- Nb (Im-3m), La diffusion by exchange with a vacancy, substitutional on the Nb site, paired with V_Nb: PBEsol on r²SCAN geometries (remark: not checked against measurements) migration energy for three-dimensional diffusion 1.45 eV, E_saddle,max (solute hops) − E_min (solute–vacancy pair) 1.45 eV, solute–vacancy binding energy (positive = attractive) 1.28 eV
- diffusion of the pair of substitutional S and a vacancy on Si sites along the (101) twin boundary in C54 TiSi2, a, b, c in order of increasing length: DFT-r2SCAN (remark: not checked against measurements) migration barrier E_m, [010] direction 2.26 eV, migration barrier E_m, [-101] direction 2.22 eV, lowest activation energy for migration along the boundary minus that in the bulk 1.33 eV, migration barrier in the easiest direction minus the bulk's, plus the segregation energy 0.04 eV
- NbB2 (P6/mmm), interstitial Na (Na_i) diffusion: optB86b-vdW on r²SCAN geometries (remark: not checked against measurements) migration barrier within the (001) plane 0.83 eV, migration energy for three-dimensional diffusion 1.57 eV, formation energy of the highest transition state for Na migration, referenced to bulk Na 12.14 eV, energy of the true interstitial relative to the lowest-energy configuration, in which it occupies a host site 0.47 eV, activation energy for migration as a true interstitial, with no stop on a host atom's site 0.37 eV
- Al2Pt (Fm-3m), Mn diffusion by exchange with a vacancy, substitutional on the Al site, paired with V_Al: PBEsol on r²SCAN geometries (remark: not checked against measurements; activation energies built on it missed their lab check) migration energy for three-dimensional diffusion 0.91 eV, E_saddle,max (solute hops) − E_min (solute–vacancy pair) 0.76 eV
- TaB2 (P6/mmm), interstitial Fe (Fe_i) diffusion: DFT-r2SCAN (remark: not checked against measurements; the ideal crystal is unstable in this method) migration barrier within the (001) plane 2.98 eV, upper-bound activation energy for migration in three dimensions 3.30 eV, formation energy of the highest transition state for Fe migration, referenced to bulk Fe 7.82 eV, energy of the true interstitial relative to the lowest-energy configuration, in which it occupies a host site 2.67 eV, activation energy for migration as a true interstitial, with no stop on a host atom's site 0.31 eV
- diffusion of the pair of substitutional Ti and a vacancy on Si sites along the (112)[1-10] symmetric tilt grain boundary in C11b MoSi2: DFT-PBEsol (remark: not checked against measurements) migration barrier E_m, [1-10] direction 2.59 eV, migration barrier E_m, [11-1] direction 4.13 eV, lowest activation energy for migration along the boundary minus that in the bulk 1.48 eV, migration barrier in the easiest direction minus the bulk's, plus the segregation energy -0.75 eV
- Ag (Fm-3m), Os migration by the vacancy mechanism, on Ag's site, paired with a vacancy of Ag: RPBE on r²SCAN geometries (remark: not checked against measurements) migration energy for three-dimensional diffusion 1.38 eV, E_saddle,max (solute hops) − E_min (solute–vacancy pair) 1.38 eV, solute–vacancy binding energy (positive = attractive) 0.04 eV
- diffusion of the pair of substitutional Cl and a vacancy on Cu sites along the Σ5 (310)[001] symmetric tilt grain boundary in θ-CuAl2: RPBE (remark: not checked against measurements; a lower path may exist) migration barrier E_m, [001] direction 1.37 eV
- RuSi (Pm-3m), Mo diffusion by exchange with a vacancy, substitutional on the Si site, paired with V_Si: optB86b-vdW on r²SCAN geometries (remark: not checked against measurements; an upper bound; activation energies built on it missed their lab check) migration energy for three-dimensional diffusion 2.89 eV, E_saddle,max (solute hops) − E_min (solute–vacancy pair) 2.11 eV
- C-type Sc2O3, vacancy-mediated Fe diffusion on the Sc sublattice, path: the lowest for long-range travel, charge -3: DFT-HSE06 (remark: not checked against measurements) activation energy for migration 2.44 eV
- Au, vacancy-mediated Zn diffusion on the Au sublattice, path: the lowest for long-range travel: DFT-r2SCAN activation energy for migration 0.38 eV
- AlIr (Pm-3m), Ru diffusion by exchange with a vacancy, substitutional on the Ir site, paired with V_Ir: DFT-r2SCAN (remark: not checked against measurements; the ideal crystal is unstable in this method; an upper bound; activation energies built on it missed their lab check) migration energy for three-dimensional diffusion 5.30 eV, E_saddle,max (solute hops) − E_min (solute–vacancy pair) 5.29 eV